Simulation summary

Task: estimate the r2SCAN result for Ti3VC2N2 (space group R3m, #160).
Answer: density of states within about 0.2 eV of the Fermi level 0.400 states/eV per atom